DFT-LDA run on Sr₂Mg₃O₅ in Immm (remark: doubtful: it includes the strain energy of another functional's geometry) finished: E_form = -2.96 eV/atom
TPSS run on Sc₄BiTe₄ in C2/m (remark: doubtful: it includes the strain energy of another functional's geometry) finished: E_form = -1.17 eV/atom